Simulation summary

HfZrS3Se (P3m1), neutral O interstitial, 24-atom cell, from the pure elements
functional: r²SCAN+D3(BJ)
remark: doubtful
energy of formation: -1.22 eV

Sb4S3Te3 (P-1), neutral S interstitial, 30-atom cell, from the pure elements
functional: MACE-MPA-0+D3(BJ) (machine-learned potential)
energy of formation: 1.50 eV

ordered Zr0.5Ti0.5S2 (P-3m1, No. 164), Va_Ti[0], pure-element reservoirs, 24-atom supercell
functional: PBE+D3(BJ)
energy of formation: 7.57 eV

β-Si3N4, N_i[0], 28-atom simulation cell, Si-rich chemical potentials
functional: optB86b-vdW
remark: doubtful: it includes the strain energy of another functional's geometry
energy of formation: 7.37 eV

TiNb3Co8 (P-4m2), neutral Nb vacancy (next to 12 Co and 4 Nb), 24-atom cell, from the pure elements
functional: PBEsol
energy of formation: 2.43 eV

ordered WS1.75Te0.25 (P3m1, No. 156), Va_S[0] (site 3 of 7), pure-element reservoirs, 36-atom supercell
functional: PBE+D3(BJ)
energy of formation: 3.61 eV

CdZn2Te3 (P3m1, No. 156), Va_Zn[0] (site 2 of 2), pure-element reservoirs, 24-atom supercell
functional: PBEsol+D3(BJ)
remark: doubtful: it includes the strain energy of another functional's geometry
energy of formation: 2.07 eV

Al6P5As (Pm, No. 6), Va_P[0] (site 3 of 5), pure-element reservoirs, 24-atom supercell
functional: PBEsol
energy of formation: 3.89 eV